{"compound": "BaCa₂MgSe₄", "space_group": "Cmcm", "system": "I-on-Se substitution (ISe) (next to 2 Mg), 12.5% I substitution", "method": "HSE12", "calculated largest spacing between adjacent energy levels near the Fermi level [eV]": 2.559, "calculated highest occupied to lowest unoccupied eigenvalue gap [eV]": 0.234, "total spin magnetic moment of the cell [Bohr magnetons]": 0.999, "largest atomic spin magnetic moment [Bohr magnetons]": 0.068}
{"compound": "Pd6NiAg", "space_group": "P4/mmm", "system": "neutral Ni-on-Pd antisite (next to 2 Ag, 2 Ni and 8 Pd), 32-atom cell", "method": "GGA-PBEsol", "electronic density of states near the Fermi level (within about 0.4 eV) [states/eV per atom]": 1.348, "spin polarization near E_F [%]": -33.55, "total spin magnetic moment of the cell [Bohr magnetons]": 8.547, "largest atomic spin magnetic moment [Bohr magnetons]": 0.902}
{"compound": "BaSrTl2I6", "space_group": "R3", "method": "GGA-PBEsol", "formation enthalpy [eV atom⁻¹]": -1.44}
{"compound": "KIrS₂(11-20) surface", "space_group": "R3m", "system": "16.6 Å thin film", "method": "HSE", "calculated minimum direct band gap [eV]": 1.451}
{"compound": "NbV₂", "space_group": "P6₃/mmc", "method": "r²SCAN", "calculated energy gap [eV]": 0.00}
{"compound": "Sr₅Ca", "space_group": "P-62m", "method": "GGA-PBEsol", "bulk elastic modulus [GPa]": 13}
{"compound": "LiSrBi(1 0 0) surface", "space_group": "Pnma", "system": "12.1 Å thin film", "method": "HSE", "remark": "doubtful: the cells may differ in a second way, such as a distortion that only some of them made, so their differences needn't come from the stated change", "calculated minimum direct band gap [eV]": 0.911}
{"compound": "In2Ga2Al3Sb7", "space_group": "Imm2", "system": "B substituting for Al (site 1 of 2), 1 in 6", "method": "sX-LDA", "calculated largest spacing between adjacent energy levels near the Fermi level [eV]": 0.502, "calculated highest occupied to lowest unoccupied eigenvalue gap [eV]": 0.502}